DFT results

AlCl3 [C2/m], sheet, 2 layers by PET-OMAD-S+D3(BJ) (machine-learned potential) → cleavage energy 0.26 J/m²
AsGaInP [P1], neutral As monovacancy (VAs) (site 3 of 3), 24-atom supercell by HSE06 hybrid DFT (remark: doubtful) → net spin moment of the cell 0.500 μB, largest spin moment on one atom 0.061 μB
La3LuO6 [P3m1] by HSE06@PBE → calculated smallest direct gap 5.984 eV
(001) InSe₄Ta₄Te₄ surface [F4̄3m], 5.5 Å thick film by r2SCAN meta-GGA → surface energy 0.32 J/m²
GeSi₃Sn₂ [P3m1], neutral Sn antisite on the Ge site (SnGe), 24-atom supercell by DFT (PBEsol) → mean outward shift of the defect site's first shell of neighbours 0.118 Å, largest shift of a host atom 0.151 Å
clausthalite (PbSe) by PBE0 → calculated band gap 1.62 eV [observed: band gap 0.27 eV (halite)]
Ge₃SSeTe, Ga atom occupying a Ge lattice site (GaGe) (next to 3 Se) in a sheet, 1/12 substitution by r2SCAN meta-GGA (remark: doubtful) → work function 5.77 eV
LiNaO₈Ti₄ [F4̄3m] by DFT (PBE) → density of states within about 0.4 eV of the Fermi level 0.350 states/eV per atom, energy of mixing from LiTi2O4 and NaTi2O4 in the I41/amd structure 7.654 meV/atom
HfSi₄Ti [Amm2], neutral Hf antisite on the Ti site (HfTi), 30-atom supercell by DFT (PBE) → density of states within about 0.4 eV of the Fermi level 0.278 states/eV per atom
(001) B₁₂Gd surface [Fm3̄m], 11.2 Å thick film by DFT (PBEsol) → net moment 0.54 μB per atom
MgZnGeSiO6 [R3] by MACE-MPA-0 (machine-learned potential) → shear modulus (Hill average) 83.82 GPa, Young's modulus (Hill average) 216.4 GPa, elastic constant C11 365.4 GPa, elastic constant C12 139.9 GPa, elastic constant C13 74.56 GPa, elastic constant C33 274.5 GPa
zinc-blende HgSe [F-43m], (110) surface, 15.5 Å film by HSE06 hybrid DFT → electron affinity 5.12 eV